Relaxed structures from a DFT study of these cases:
- an O vacancy with added F near the interface of amorphous HfO2 on amorphous Al2O3
- an O vacancy near the interface of amorphous HfO2 on amorphous Al2O3

They can include metastable forms and reference structures, such as a clean host or a free molecule. Learned potentials proposed many of the starting structures, and made any amorphous part.

A periodic cell (Al52FHf40O157, net moment 1 μB), relaxed in r2SCAN:
250
Lattice="11 0 0 0 11 0 0 0 23.3476" pbc="T T T"
Al 3.318 7.164 0.021
O 0.766 4.516 0.147
Hf 0.052 6.55 0.256
Hf 1.207 9.505 0.319
Hf 4.707 2.29 0.438
O 2.434 0.17 0.517
O 9.683 3.073 0.506
O 3.763 5.455 0.528
O 7.103 7.26 0.631
Hf 8.177 1.84 0.813
Hf 4.512 9.995 0.983
Hf 8.053 8.947 1.098
O 1.741 7.615 1.17
O 10.015 8.195 1.153
O 4.422 7.827 1.335
O 8.588 10.974 1.473
O 7.485 4.965 1.575
O 1.001 1.935 1.665
Hf 5.362 5.816 1.845
O 6.297 9.819 1.846
O 5.065 3.751 1.949
O 4.404 1.132 2.002
O 10.19 5.61 2.004
Hf 0.078 3.756 2.15
O 0.847 9.881 2.317
O 7.046 1.752 2.598
Hf 2.342 0.719 2.744
O 3.408 9.919 2.652
O 1.648 4.41 3.043
Hf 2.882 7.974 3.073
Hf 10.644 8.37 3.134
O 8.43 9.03 3.176
Hf 8.438 5.231 3.316
O 3.894 6.259 3.316
Hf 7.361 10.894 3.398
O 9.541 3.442 3.517
O 6.598 6.432 3.488
Hf 5.287 2.617 3.65
O 1.142 7.201 3.698
O 3.469 1.826 4.118
O 9.411 6.935 4.149
O 7.085 3.944 4.335
O 1.249 0.846 4.43
O 8.964 0.546 4.473
O 4.512 4.208 4.614
Hf 2.614 5.118 4.611
Hf 7.46 7.891 4.719
O 6.418 9.738 4.828
O 3.2 8.488 4.963
O 10.756 9.161 4.965
O 6.438 1.518 5.101
Hf 8.377 2.49 5.059
Hf 10.757 0.103 5.475
O 1.881 3.476 5.549
Hf 5.713 5.519 5.662
O 7.743 6.013 5.761
O 5.748 7.55 5.849
O 4.163 0.221 6.032
O 1.319 6.023 6.029
Hf 10.528 7.137 6.028
Hf 4.616 9.235 6.048
Hf 2.621 1.6 6.077
O 10.044 5.016 6.084
O 10.261 2.048 6.205
O 8.622 8.517 6.196
O 3.808 5.826 6.486
O 1.398 10.998 6.817
O 8.071 3.154 6.906
O 4.324 2.789 6.975
Hf 0.618 4.066 7.011
Hf 5.611 1.198 7.176
O 0.894 8.198 7.286
O 7.68 0.796 7.401
O 9.862 10.578 7.403
Hf 8.435 5.069 7.472
Hf 7.875 9.799 7.452
O 6.272 4.987 7.551
Hf 2.498 6.916 7.64
O 5.84 10.077 7.684
O 1.633 2.396 7.812
O 9.661 6.83 7.819
O 3.682 8.637 7.856
Hf 9.365 1.723 8.099
Hf 0.612 9.922 8.334
O 10.064 3.732 8.421
O 1.555 5.237 8.366
O 3.853 0.704 8.604
Hf 4.843 4.011 8.61
O 5.941 2.335 8.907
O 8.18 8.937 9.158
O 0.004 0.871 9.328
O 4.118 5.907 9.331
Hf 4.308 9.867 9.424
Hf 2.241 1.577 9.564
O 8.43 5.484 9.552
O 3.149 3.471 9.7
O 2.091 10.291 9.741
Hf 9.328 7.385 9.755
O 8.626 2.223 9.931
O 1.994 7.234 9.889
O 10.886 8.708 9.895
O 5.796 8.45 10.051
Hf 2.224 5.215 10.289
O 5.897 10.938 10.359
Hf 9.472 3.921 10.501
O 0.631 4.047 10.647
O 5.65 3.992 10.776
Hf 5.687 1.877 10.881
Hf 4.648 7.088 10.897
Hf 7.372 9.693 11.007
Hf 10.137 0.682 11.248
O 3.787 1.458 11.204
F 10.425 6.225 11.196
O 3.589 8.842 11.174
Hf 1.496 8.818 11.289
O 1.306 1.513 11.503
O 8.398 7.906 11.474
O 8.166 0.377 11.879
O 10.095 2.596 12.011
O 3.201 5.97 12.006
O 8.279 4.478 12.094
Al 6.529 4.701 12.104
O 6.194 6.467 12.054
O 10.99 10.074 12.13
Al 0.771 3.182 12.203
Al 2.75 1.262 12.672
O 6.473 2.204 12.735
O 1.112 7.438 12.854
Al 10.726 6.325 12.963
Al 7.492 7.396 12.961
O 6.871 9.151 12.964
O 0.456 4.746 13.18
O 2.144 10.525 13.2
O 2.186 2.964 13.312
Al 8.16 1.401 13.372
O 4.252 0.716 13.645
O 9.04 6.421 13.621
Al 2.777 6.636 13.635
O 9.838 0.728 13.735
O 6.592 4.612 13.903
Al 0.366 10.692 13.883
Al 8.377 4.579 14.012
O 3.55 8.239 13.985
Al 5.631 1.609 14.201
Al 3.588 10.074 14.242
O 8.698 2.856 14.319
O 4.378 5.907 14.481
O 7.023 0.543 14.551
Al 6.855 9.769 14.634
Al 1.504 4.087 14.681
O 6.752 7.341 14.729
O 0.894 1.223 14.903
Al 10.256 2.115 14.964
Al 4.912 7.587 15.011
O 1.941 5.847 15.053
Al 5.378 4.647 15.156
O 10.864 9.642 15.219
O 5.199 9.541 15.272
O 5.222 2.837 15.422
O 10.869 3.786 15.445
O 8.243 9.204 15.592
O 8.445 5.211 15.812
O 3.093 10.83 15.778
Al 8.225 7.322 15.859
Al 2.228 1.366 16.036
O 2.446 3.219 15.971
O 10.004 7.084 16.193
O 9.675 1.216 16.362
Al 9.339 10.423 16.351
Al 10.263 5.187 16.465
Al 0.075 8.461 16.508
O 4.322 7.377 16.672
Al 2.287 6.272 16.801
O 5.864 4.929 16.893
Al 4.364 10.316 16.994
O 1.646 7.935 17.148
Al 5.521 2.408 17.178
Al 7.643 4.689 17.343
O 5.318 0.736 17.364
O 7.262 2.871 17.374
O 0.745 5.528 17.368
O 7.388 7.182 17.471
Al 8.521 1.663 17.58
O 10.35 9.689 17.638
O 8.023 10.984 17.61
O 2.507 1.572 17.745
Al 2.554 3.41 17.771
Al 5.639 7.631 17.8
O 3.212 5.196 17.887
O 9.605 4.405 17.966
O 5.54 9.347 18.016
O 2.977 10.086 18.197
O 4.421 3.186 18.42
Al 4.917 5.001 18.463
Al 2.138 8.671 18.684
Al 6.871 10.274 18.694
O 1.189 3.558 18.949
Al 0.176 5.057 19.041
O 9.147 2.068 19.148
O 7.627 5.148 19.084
Al 2.704 0.522 19.244
O 5.344 6.606 19.175
Al 10.705 10.384 19.235
Al 8.022 6.997 19.271
O 0.869 0.646 19.539
O 9.74 6.913 19.519
O 7.653 8.879 19.505
Al 8.831 3.86 19.599
O 0.703 9.004 19.68
O 3.079 7.928 19.941
O 1.13 6.271 19.972
O 6.718 0.447 20.096
Al 1.013 2.314 20.193
O 2.765 2 20.29
O 5.366 4.455 20.273
Al 3.99 3.223 20.388
O 9.464 10.788 20.397
Al 8.28 1.293 20.541
Al 0.023 7.577 20.467
O 3.795 10.656 20.539
O 10.284 4.245 20.553
Al 2.704 6.323 20.784
O 7.853 3.061 20.874
Al 5.742 6.11 20.986
O 7.284 6.998 21.011
O 2.994 4.544 21.12
Al 3.997 8.9 21.14
Al 7.263 8.736 21.215
Al 5.299 0.321 21.26
O 5.082 2.256 21.422
O 5.677 9.388 21.542
Al 6.396 3.506 21.652
O 4.337 6.978 21.72
O 0.494 2.422 21.903
Al 9.55 10.635 22.145
O 0.088 8.112 22.181
O 8.484 1.019 22.314
Al 10.388 3.877 22.354
O 6.398 5.114 22.416
O 1.949 6.361 22.43
O 8.395 9.317 22.448
O 9.45 5.552 22.722
O 3.132 8.973 22.778
Al 2.517 4.572 22.897
O 0.091 10.969 22.885
O 5.194 0.396 23.041
O 2.841 2.808 23.227
Al 1.362 1.559 23.272
O 6.634 2.736 23.302
Al 7.783 5.746 23.329

A periodic cell (Al52FHf40O157, charge +1), relaxed in r2SCAN:
250
Lattice="11 0 0 0 11 0 0 0 23.3476" pbc="T T T"
Al 3.311 7.161 0.021
O 0.759 4.514 0.152
Hf 0.053 6.552 0.237
Hf 1.196 9.499 0.333
Hf 4.697 2.289 0.437
O 2.425 0.166 0.539
O 9.676 3.079 0.513
O 3.756 5.453 0.535
O 7.112 7.259 0.624
Hf 8.175 1.844 0.808
Hf 4.512 9.989 0.975
O 10.049 8.223 1.143
Hf 8.067 8.94 1.082
O 1.74 7.607 1.176
O 4.42 7.826 1.333
O 8.589 10.98 1.477
O 7.486 4.973 1.573
O 0.989 1.934 1.678
Hf 5.363 5.816 1.836
O 6.313 9.819 1.801
O 4.412 1.146 2.014
O 5.068 3.756 1.952
O 10.198 5.644 2.016
Hf 0.077 3.767 2.145
O 0.876 9.857 2.35
O 7.074 1.769 2.634
Hf 2.343 0.714 2.747
O 3.437 9.927 2.666
O 1.653 4.397 3.046
Hf 2.892 7.986 3.067
Hf 10.665 8.316 3.128
O 8.444 9.023 3.162
Hf 8.437 5.257 3.309
O 3.909 6.274 3.324
Hf 7.378 10.883 3.353
O 9.543 3.476 3.53
O 6.599 6.445 3.49
Hf 5.276 2.626 3.651
O 1.175 7.162 3.705
O 3.46 1.832 4.127
O 9.418 6.951 4.181
O 7.083 3.973 4.339
O 1.248 0.844 4.441
O 8.949 0.543 4.487
O 4.505 4.221 4.608
Hf 2.604 5.149 4.591
Hf 7.453 7.921 4.716
O 6.344 9.742 4.72
Hf 8.371 2.502 5.032
O 3.193 8.486 4.974
O 10.778 9.139 4.968
O 6.425 1.567 5.155
Hf 10.747 0.089 5.462
O 1.884 3.511 5.569
Hf 5.726 5.537 5.63
O 7.75 6.049 5.765
O 5.741 7.565 5.849
O 1.346 6.058 6.047
Hf 4.628 9.269 6.001
O 4.15 0.248 6.061
Hf 2.603 1.62 6.068
Hf 10.54 7.188 6.064
O 10.274 2.065 6.17
O 10.07 5.104 6.155
O 8.567 8.629 6.186
O 3.832 5.798 6.52
O 1.4 0.013 6.831
O 8.114 3.19 6.89
O 4.303 2.804 6.972
Hf 0.645 4.131 7.028
Hf 5.624 1.235 7.157
O 0.912 8.202 7.321
O 9.886 10.612 7.401
O 7.709 0.829 7.463
O 6.294 4.998 7.531
Hf 8.434 5.121 7.479
Hf 7.895 9.845 7.534
Hf 2.559 6.94 7.639
O 5.862 10.11 7.669
O 1.587 2.417 7.841
O 9.56 6.984 7.836
O 3.697 8.679 7.838
Hf 9.413 1.789 8.045
Hf 0.635 9.929 8.34
O 10.072 3.777 8.424
O 1.507 5.335 8.411
O 3.864 0.762 8.638
Hf 4.841 4.045 8.557
O 5.958 2.378 8.889
O 4.13 5.911 9.306
O 8.346 9.247 9.345
O 10.95 0.807 9.365
Hf 4.288 9.911 9.4
Hf 2.24 1.603 9.574
O 8.461 5.53 9.56
O 3.155 3.493 9.685
O 2.107 10.329 9.74
Hf 9.343 7.461 9.803
O 10.966 8.664 9.927
O 8.751 2.189 9.955
O 2.19 7.294 9.958
O 5.792 8.454 10.01
Hf 2.245 5.226 10.29
O 5.852 10.965 10.39
Hf 9.485 3.962 10.499
O 0.64 4.069 10.652
O 5.623 4.011 10.777
Hf 5.604 1.925 10.852
Hf 4.551 7.139 10.879
Hf 7.214 9.636 11.084
O 3.726 1.498 11.23
F 10.424 6.254 11.201
O 3.64 8.956 11.222
Hf 10.202 0.804 11.288
Hf 1.538 8.882 11.352
O 1.278 1.544 11.527
O 8.341 7.9 11.495
O 8.254 0.272 11.759
O 3.201 5.954 12.026
O 6.13 6.506 12.037
O 10.116 2.668 12.065
O 8.252 4.487 12.064
Al 6.504 4.76 12.068
O 10.996 10.119 12.099
Al 0.792 3.25 12.23
Al 2.726 1.272 12.709
O 6.483 2.096 12.676
O 1.107 7.469 12.86
Al 10.718 6.357 12.979
Al 7.451 7.362 12.989
O 6.792 9.123 13.002
O 0.481 4.795 13.186
O 2.13 10.5 13.182
Al 8.135 1.345 13.32
O 2.186 2.981 13.333
O 9.018 6.412 13.612
O 4.226 0.707 13.658
O 9.832 0.732 13.681
Al 2.771 6.617 13.653
O 6.564 4.599 13.858
Al 0.348 10.679 13.884
Al 8.349 4.55 13.994
O 3.536 8.226 13.988
Al 5.629 1.582 14.186
Al 3.57 10.057 14.249
O 8.649 2.82 14.284
O 7.021 0.5 14.516
O 4.362 5.896 14.491
Al 1.494 4.093 14.707
O 6.729 7.317 14.744
Al 6.823 9.74 14.676
O 0.875 1.212 14.882
Al 10.222 2.109 14.936
Al 4.887 7.57 15.03
Al 5.371 4.635 15.141
O 1.932 5.846 15.072
O 10.834 9.625 15.204
O 5.167 9.527 15.292
O 5.224 2.829 15.386
O 10.835 3.778 15.413
O 8.225 9.179 15.599
O 8.419 5.193 15.795
O 3.047 10.803 15.775
Al 8.207 7.295 15.869
Al 2.197 1.348 16.044
O 2.419 3.203 15.984
O 9.989 7.068 16.185
O 9.64 1.198 16.328
Al 9.313 10.405 16.358
Al 10.241 5.173 16.459
Al 0.059 8.449 16.504
O 4.305 7.368 16.69
Al 2.27 6.262 16.821
O 5.846 4.908 16.884
Al 4.339 10.309 16.995
Al 5.502 2.41 17.155
O 1.626 7.925 17.152
O 5.288 0.739 17.3
Al 7.628 4.668 17.338
O 7.246 2.855 17.358
O 0.723 5.509 17.364
O 7.37 7.169 17.477
Al 8.503 1.65 17.569
O 10.341 9.684 17.631
O 8.006 10.969 17.607
O 2.484 1.556 17.75
Al 2.54 3.394 17.784
Al 5.623 7.632 17.815
O 9.578 4.386 17.95
O 3.195 5.185 17.901
O 5.531 9.35 18.023
O 2.963 10.077 18.202
O 4.409 3.173 18.415
Al 4.906 4.991 18.462
Al 2.124 8.662 18.686
Al 6.876 10.249 18.709
O 1.169 3.548 18.952
Al 0.157 5.051 19.043
O 9.127 2.055 19.136
O 7.61 5.13 19.079
O 5.333 6.596 19.181
Al 10.695 10.377 19.233
Al 2.689 0.512 19.252
Al 8.011 6.973 19.274
O 9.733 6.881 19.507
O 7.65 8.856 19.512
O 0.856 0.636 19.551
Al 8.816 3.844 19.593
O 0.685 8.993 19.673
O 3.067 7.922 19.944
O 1.122 6.26 19.969
O 6.707 0.435 20.094
Al 1.001 2.308 20.199
O 2.754 1.995 20.291
O 5.356 4.445 20.273
Al 3.98 3.216 20.39
O 9.451 10.781 20.39
Al 8.269 1.285 20.538
O 10.267 4.234 20.549
Al 0.01 7.564 20.456
O 3.785 10.649 20.542
Al 2.695 6.315 20.782
O 7.843 3.05 20.875
Al 5.727 6.1 20.989
O 7.278 6.979 21.02
O 2.987 4.537 21.125
Al 3.986 8.895 21.143
Al 7.254 8.72 21.223
Al 5.288 0.316 21.259
O 5.073 2.25 21.424
O 5.669 9.38 21.548
Al 6.386 3.498 21.65
O 4.327 6.974 21.724
O 0.483 2.419 21.911
Al 9.551 10.632 22.137
O 0.079 8.101 22.169
O 8.484 1.016 22.314
Al 10.379 3.873 22.351
O 6.381 5.105 22.423
O 1.942 6.355 22.431
O 8.398 9.313 22.44
O 9.447 5.547 22.721
O 3.119 8.971 22.783
Al 2.511 4.567 22.901
O 0.086 10.964 22.892
O 5.174 0.398 23.04
O 2.829 2.804 23.235
Al 1.351 1.555 23.281
O 6.626 2.729 23.306
Al 7.777 5.742 23.316

A periodic cell (Al52FHf40O157, charge +1), relaxed in r2SCAN:
250
Lattice="11 0 0 0 11 0 0 0 23.3476" pbc="T T T"
Al 3.316 7.146 0.018
O 0.763 4.501 0.155
Hf 0.057 6.533 0.251
Hf 1.2 9.475 0.311
Hf 4.696 2.276 0.433
O 2.43 0.146 0.531
O 9.677 3.071 0.512
O 3.756 5.436 0.531
O 7.109 7.25 0.639
Hf 8.171 1.839 0.82
Hf 4.497 9.978 0.977
Hf 8.06 8.933 1.077
O 1.749 7.593 1.167
O 10.026 8.186 1.153
O 4.415 7.804 1.34
O 8.575 10.972 1.488
O 7.479 4.96 1.576
O 0.977 1.914 1.657
Hf 5.358 5.795 1.827
O 6.297 9.803 1.8
O 5.055 3.736 1.947
O 4.402 1.121 2.009
O 10.181 5.601 2.014
Hf 0.056 3.735 2.141
O 0.859 9.85 2.327
O 7.048 1.757 2.633
Hf 2.299 0.674 2.727
O 3.423 9.896 2.677
O 1.642 4.382 3.025
Hf 2.876 7.952 3.064
Hf 10.642 8.335 3.136
O 8.416 9.017 3.165
Hf 8.435 5.241 3.311
O 3.896 6.244 3.338
Hf 7.329 10.868 3.351
O 9.517 3.449 3.532
O 6.581 6.422 3.485
Hf 5.229 2.587 3.636
O 1.135 7.156 3.67
O 3.397 1.804 4.091
O 9.403 6.941 4.166
O 7.04 3.961 4.324
O 1.167 0.827 4.399
O 8.89 0.529 4.492
O 4.465 4.188 4.588
Hf 2.567 5.097 4.582
Hf 7.432 7.907 4.702
O 6.317 9.714 4.734
Hf 8.316 2.487 5.026
O 3.147 8.403 4.993
O 10.739 9.133 4.978
O 6.366 1.541 5.138
Hf 10.677 0.088 5.464
O 1.792 3.467 5.538
Hf 5.736 5.511 5.549
O 7.747 6.015 5.729
O 5.692 7.513 5.813
O 4.078 0.185 6.021
Hf 2.529 1.567 6.008
O 1.345 6.069 6.03
Hf 4.581 9.221 5.997
Hf 10.511 7.169 6.067
O 10.204 2.046 6.215
O 10.055 5.086 6.175
O 8.529 8.577 6.193
O 3.829 5.595 6.634
O 4.161 2.725 6.814
O 1.332 10.988 6.796
O 8.06 3.193 6.864
Hf 0.59 4.042 7.034
Hf 5.525 1.207 7.149
O 0.853 8.206 7.344
O 9.802 10.601 7.373
O 7.591 0.816 7.481
O 6.267 5 7.481
Hf 8.393 5.106 7.486
Hf 7.843 9.824 7.51
O 5.803 10.051 7.649
Hf 2.474 6.918 7.653
O 9.542 6.951 7.836
O 3.669 8.617 7.842
O 1.579 2.346 7.859
Hf 9.263 1.791 8.092
Hf 4.587 4.167 8.227
Hf 0.567 9.966 8.335
O 10.032 3.73 8.446
O 1.57 5.193 8.351
O 3.881 0.696 8.604
O 5.762 2.539 8.738
O 4.056 5.981 9.28
O 8.284 9.203 9.304
O 10.721 0.777 9.383
Hf 4.326 9.846 9.387
Hf 2.369 1.631 9.578
O 8.424 5.546 9.572
O 3.182 3.528 9.654
O 2.072 10.321 9.735
O 8.305 2.406 9.842
O 1.85 7.191 9.841
Hf 9.315 7.457 9.8
O 10.861 8.784 9.941
O 5.833 8.44 10.033
O 5.892 -0.001 10.34
Hf 2.202 5.217 10.299
Hf 9.391 3.924 10.49
Hf 5.765 2.075 10.711
O 0.611 4.068 10.663
O 5.619 4.091 10.922
Hf 4.726 7.005 10.883
O 3.605 8.747 11.076
Hf 7.233 9.678 11.08
O 3.863 1.579 11.188
F 10.429 6.304 11.211
Hf 1.533 8.727 11.243
Hf 10.377 0.578 11.357
O 1.356 1.516 11.48
O 8.377 7.946 11.505
O 8.393 0.242 11.706
O 10.072 2.526 11.916
O 3.231 6.002 11.971
O 8.34 4.53 12.136
O 6.249 6.497 12.11
Al 0.741 3.191 12.206
Al 6.585 4.741 12.177
O 0.15 9.977 12.236
O 6.66 2.135 12.598
Al 2.864 1.307 12.67
O 1.173 7.401 12.854
Al 10.751 6.333 12.981
Al 7.537 7.408 13.019
O 6.835 9.157 13.008
Al 8.307 1.408 13.235
O 0.416 4.725 13.201
O 2.169 2.96 13.31
O 2.251 10.633 13.268
O 4.393 0.736 13.598
Al 2.832 6.652 13.633
O 9.994 0.738 13.666
O 9.079 6.465 13.658
O 6.653 4.563 13.947
Al 8.445 4.565 14.046
O 3.621 8.265 13.966
Al 0.504 10.68 13.974
Al 5.789 1.635 14.104
O 8.803 2.838 14.269
Al 3.702 10.124 14.251
O 4.431 5.897 14.449
O 7.17 0.549 14.464
Al 1.539 4.09 14.7
Al 6.909 9.806 14.667
O 6.795 7.321 14.752
O 0.936 1.213 15.002
Al 10.319 2.104 14.996
O 1.994 5.848 15.044
Al 4.963 7.583 15.003
Al 5.402 4.622 15.166
O 5.263 9.556 15.297
O 10.92 9.627 15.256
O 5.303 2.789 15.397
O 10.925 3.77 15.487
O 8.292 9.195 15.591
O 8.505 5.186 15.822
O 3.21 10.895 15.78
Al 8.27 7.314 15.872
O 2.527 3.238 15.971
Al 2.307 1.393 16.061
O 10.042 7.073 16.224
O 9.677 1.192 16.347
Al 9.369 10.403 16.388
Al 10.316 5.185 16.489
Al 0.113 8.444 16.544
O 4.341 7.345 16.651
Al 2.36 6.281 16.805
O 5.893 4.918 16.89
Al 4.404 10.329 17.025
Al 5.57 2.382 17.175
O 1.689 7.932 17.164
Al 7.673 4.687 17.343
O 7.306 2.869 17.36
O 0.812 5.521 17.366
O 5.416 0.706 17.46
O 7.41 7.168 17.468
Al 8.546 1.649 17.585
O 8.053 10.969 17.622
O 10.377 9.67 17.666
O 2.575 1.59 17.764
Al 2.606 3.426 17.78
Al 5.655 7.61 17.793
O 3.263 5.196 17.91
O 9.661 4.422 17.993
O 5.538 9.317 18.02
O 2.989 10.097 18.19
O 4.475 3.175 18.419
Al 4.968 4.983 18.478
Al 2.166 8.678 18.697
Al 6.843 10.303 18.681
O 1.235 3.552 18.953
Al 0.224 5.04 19.038
O 7.649 5.14 19.082
O 9.156 2.075 19.152
O 5.378 6.596 19.178
Al 2.726 0.524 19.254
Al 8.025 7.009 19.276
Al 10.73 10.383 19.253
O 0.889 0.654 19.527
O 9.737 6.957 19.536
O 7.629 8.89 19.497
Al 8.861 3.868 19.61
O 0.741 9.013 19.707
O 3.109 7.916 19.938
O 1.141 6.276 19.968
O 6.733 0.449 20.116
Al 1.035 2.314 20.199
O 2.785 1.992 20.313
O 5.388 4.449 20.287
Al 4.011 3.215 20.395
O 9.484 10.797 20.404
Al 8.294 1.297 20.549
Al 0.038 7.582 20.47
O 3.813 10.645 20.538
O 10.32 4.247 20.557
Al 2.717 6.312 20.779
O 7.889 3.072 20.903
Al 5.754 6.109 20.996
O 7.294 6.999 21.023
O 3.007 4.534 21.121
Al 4.011 8.891 21.145
Al 7.267 8.743 21.206
Al 5.31 0.315 21.268
O 5.1 2.252 21.433
O 5.684 9.383 21.569
Al 6.413 3.502 21.663
O 4.343 6.967 21.729
O 0.49 2.407 21.904
Al 9.558 10.637 22.147
O 0.106 8.107 22.192
O 8.488 1.015 22.328
Al 10.389 3.864 22.351
O 6.397 5.111 22.432
O 1.949 6.34 22.425
O 8.41 9.312 22.441
O 9.454 5.542 22.724
O 3.129 8.96 22.778
Al 2.513 4.554 22.893
O 0.096 10.961 22.895
O 5.175 0.389 23.047
O 2.83 2.789 23.228
Al 1.352 1.536 23.267
O 6.63 2.729 23.317
Al 7.789 5.741 23.329
